First-principles data

PBEsol at r2SCAN's lattice predicts that substitutional La on the Hf site complexed with substitutional B on the Si site (La_Hf–B_Si) in zircon-type hafnium orthosilicate (q = -1, point group Cs) has a mean distance from B to 4 O neighbours (for the defect's B) of 1.479 Å.